Compound; Case; Method; Remark; ¹¹⁵In hyperfine tensor average (A_xx + A_yy + A_zz)/3 [MHz]; ¹¹⁵In hyperfine interaction along the principal axis of weakest coupling [MHz]; Intermediate-magnitude principal value of the ¹¹⁵In hyperfine tensor [MHz]; A_max(¹¹⁵In) (hyperfine principal value of largest magnitude) [MHz]
InGaZnO₄ in the amorphous state; "In atom (neighbours O at 2.07, 2.08, 2.08, 2.16 and 2.17 Å; nearest metal Ga at 3.05 Å; 2.6 Å from the defect) at an O vacancy holding one H (charge 0; as H on metal; the missing O was bonded to 3 In and 1 Zn; nearest metals Zn at 1.8 Å, In at 2.2 Å, In at 2.4 Å, In at 2.6 Å and Zn at 3.0 Å)"; LAK on r2SCAN geometries; "not checked against measurements; a learned potential made the glass; it may ionize in a larger cell; the isotropic part lacks core polarization; this form is never the stable one in HSE06"; 155; 152; 152; 162
In-Ga-Zn oxide (amorphous, 2:3:1 metal atomic ratio); "In atom (neighbours O at 2.07, 2.09, 2.13, 2.15 and 2.26 Å; nearest metal Zn at 3.16 Å; 4.34 Å from the defect) at an O vacancy holding one H (charge 0; as H on metal; the missing O was bonded to 2 In and 2 Ga; nearest metals Ga at 2.0 Å, In at 2.1 Å, Ga at 2.2 Å, In at 2.2 Å and Zn at 3.4 Å)"; r²SCAN; "not checked against measurements; a learned potential made the glass; it may ionize in a larger cell; this method's Ga and In couplings were 30 to 70% too small in two measured radicals; the isotropic part lacks core polarization; this form is never the stable one in HSE06"; 200; 199; 200; 202
a-InZnO (In:Zn = 1:5); "In atom (neighbours O at 2.03, 2.10, 2.12 and 2.20 Å; nearest metal Zn at 2.86 Å; 1.77 Å from the defect) with the most spin in its sphere at an O vacancy with one H 3.3 Å away (charge 0; as H on metal; the missing O was bonded to 4 Zn; the metals nearest to the vacant site are In at 1.8 Å, Zn at 2.0 Å, Zn at 2.1 Å, In at 2.5 Å and Zn at 3.4 Å)"; HSE06 on r2SCAN geometries; "not checked against measurements; a learned potential made the glass; it may ionize in a larger cell; this method's Ga and In couplings were 30 to 70% too small in two measured radicals; the isotropic part lacks core polarization; this form is never the stable one in HSE06"; 1189; 1114; 1115; 1337
a-InZnO (In:Zn = 2:1); "In atom (neighbours O at 2.08, 2.12, 2.13, 2.19 and 2.28 Å; nearest metal In at 3.29 Å; 4.27 Å from the defect) at an O vacancy with one H 2.6 Å away (charge 0; as H on metal; the missing O was bonded to 3 In and 1 Zn; the metals nearest to the vacant site are In at 1.8 Å, Zn at 1.9 Å, In at 2.2 Å, In at 2.7 Å and In at 3.4 Å)"; HSE06 on r2SCAN geometries; "not checked against measurements; a learned potential made the glass; the structure isn't a minimum in HSE06; it may ionize in a larger cell; this method's Ga and In couplings were 30 to 70% too small in two measured radicals; the isotropic part lacks core polarization; this form is never the stable one in HSE06"; 93.0; 91.0; 92.0; 96.0